First-principles data

We ran optB88-vdW//rev-vdW-DF2 on the elementary step BH₃* ⟶ BH₂* + H* on an Ir(211) surface precovered with hexafluoroacetylacetonate at 1.6 nm⁻² (1.82 nm² cell, hfac: hexafluoroacetylacetonate) (remark: the same calculation in rev-vdW-DF2 missed its lab check on clean surfaces' barriers; no saddle, as the path falls straight to the products; a reactant or product has no intact minimum; further bonds break past the saddle) and found that its apparent activation energy along the proposed path, relative to the reactant in the gas phase is -2.40 eV.

We ran RPBE//rev-vdW-DF2 on the reaction Mo(CH2CHCH2)Cp(CO)2* → Mo(cyclo[CCHCHCHCH])(CH2CHCH2)(CO)2* + H* on Mo(321) precovered with 10.8 NH per nm² (1.67 nm² surface supercell) (remark: the barrier may be far too high, as the top wasn't joined to the reactant; any barrier to entering the layer is left out; no saddle, as the path falls straight to the products) and found that its apparent activation energy along the proposed path, relative to the reactant in the gas phase is 1.98 eV.

When the reaction Sc(MeCp)3* → Sc(MeCp)2* + (MeCp)* on Al/Sc-terminated Al3Sc(111) precovered with 6.9 H per nm² (2.03 nm² surface supercell) is calculated with optB88-vdW//rev-vdW-DF2 (remark: the same calculation in rev-vdW-DF2 missed its lab check on clean surfaces' barriers; the barrier may be too high, as the path starts above the reactants' lowest state; the surface itself rearranges; the search may have missed a lower arrangement of the layer; any barrier to entering the layer is left out; no saddle was found on the path), the apparent activation energy along the proposed path, relative to the reactant in the gas phase is -0.89 eV.

When the reaction Ti(CH3)2Cp2* → Ti(cyclo[CCHCHCHCH])(CH3)2(Cp)* + H* on Si-terminated C54-TiSi2(111) precovered with 3.9 N(CH3)2 per nm² (1.82 nm² surface supercell) is calculated with RPBE//rev-vdW-DF2 (remark: the surface itself rearranges; the layer rearranges into a higher form than its reference, and a lower one may exist; the search may have missed a lower arrangement of the layer; the barrier may be far too high, as the top wasn't joined to the reactant; no saddle, as the path falls straight to the products), the apparent activation energy along the proposed path, relative to the reactant in the gas phase is 4.16 eV.

When SiH₃CH₃* → SiH₂CH₃* + H* on I-precovered, Si-terminated TaSi₂(101̄2) (6.5 I/nm²) (1.53 nm² surface supercell) is calculated with r2SCAN+rVV10//rev-vdW-DF2 (remark: the same calculation in rev-vdW-DF2 missed its lab check on clean surfaces' barriers; the barrier may be far too high, as the path may not begin at the reactant's lowest pose; the surface itself rearranges; the layer rearranges into a higher form than its reference, and a lower one may exist; the search may have missed a lower arrangement of the layer; the barrier may be far too high, as the top wasn't joined to the reactant; getting through the layer probably has a higher barrier; no saddle, as the path falls straight to the products), the apparent activation energy along the proposed path, relative to the reactant in the gas phase is 1.03 eV.

We ran RPBE//rev-vdW-DF2 on SiH₃CH₃* dissociation to SiH₂CH₃* + H* on the (112) face of Si-terminated tetragonal MoSi₂ carrying 6.5 CH₃ per nm² (1.24 nm² surface supercell) (remark: the layer has a lower arrangement that the search missed; the barrier may be far too high, as the path may not begin at the reactant's lowest pose; the surface itself rearranges; counts from the reactant's rearranged layer; the top may be too high, as its layer is in a higher form than the reactant's; may include a further rebuilding of the surface; the barrier may be far too high, as the top wasn't joined to the reactant; no saddle, as the path falls straight to the products) and found that its apparent activation energy along the proposed path, relative to the reactant in the gas phase is 1.71 eV.

When CoH(PF₃)₄_ad → CoH(PF₃)₃_ad + PF₃_ad on Co-precovered CoSi₂(111) (Si-term., 6.1 Co_ad/nm²) (1.49 nm² surface supercell) is calculated with rev-vdW-DF2 (remark: this method missed its lab check on clean surfaces' barriers; the program warned about an electronic state; no saddle, as the path falls straight to the products; further bonds break past the saddle; the top lies below the separated reactants or products), the apparent activation energy along the proposed path, relative to the reactant in the gas phase is -1.01 eV.

When the reaction PtF6* → PtF5* + F* on Si-terminated PtSi(011) (axes b < a < c) precovered with 3.8 CH3 per nm² (1.58 nm² surface supercell) is calculated with optB88-vdW//rev-vdW-DF2 (remark: the same calculation in rev-vdW-DF2 missed its lab check on clean surfaces' barriers; any barrier to entering the layer is left out; no saddle, as the path falls straight to the products; further bonds break past the saddle; the top lies below the separated reactants or products), the apparent activation energy along the proposed path, relative to the reactant in the gas phase is -7.20 eV.

When the reaction RuO₄* → RuO₃* + O* on Ru/Si-terminated CsCl-type RuSi(110) with 7.2 CH₃ per nm² preadsorbed (0.97 nm² surface supercell) is calculated with rev-vdW-DF2 (remark: this method missed its lab check on clean surfaces' barriers; the surface itself rearranges; no saddle, and the path may rise further), the apparent activation energy along the proposed path, relative to the reactant in the gas phase is -3.69 eV.

We ran rev-vdW-DF2 on the reaction Rh(Me-amd)(CO)2* → Rh(CO)2* + Me-amd* on Rh(111) precovered with 11.4 Al per nm² (1.57 nm² cell, Me-amd: N,N'-dimethylacetamidinate) (remark: this method missed its lab check on clean surfaces' barriers; the layer has a lower arrangement that the search missed; the surface itself rearranges; the search may have missed a lower arrangement of the layer; no saddle, as the path falls straight to the products; the top lies below the separated reactants or products) and found that its apparent activation energy along the proposed path, relative to the reactant in the gas phase is -3.75 eV.

When the reaction Al(CH₃)₃* → Al(CH₃)₂* + CH₃* on the Al/Ir termination of IrAl(110) precovered by PF₃ at 2.9 per nm² (1.02 nm² surface supercell) is calculated with r2SCAN+rVV10//rev-vdW-DF2 (remark: the same calculation in rev-vdW-DF2 missed its lab check on clean surfaces' barriers; no saddle, as the path falls straight to the products), the apparent activation energy along the proposed path, relative to the reactant in the gas phase is -1.72 eV.

When Al–CH₃CH(CH₂)CH₃ bond cleavage in Al(CH₃CH(CH₂)CH₃)I2* to AlI₂* + CH₃CH(CH₂)CH₃* on the Al-terminated (110) surface of D023-ZrAl₃ is calculated with RPBE//rev-vdW-DF2 (remark: no saddle, as the path falls straight to the products; a reactant or product has no intact minimum), the apparent activation energy along the proposed path, relative to the reactant in the gas phase is -0.77 eV.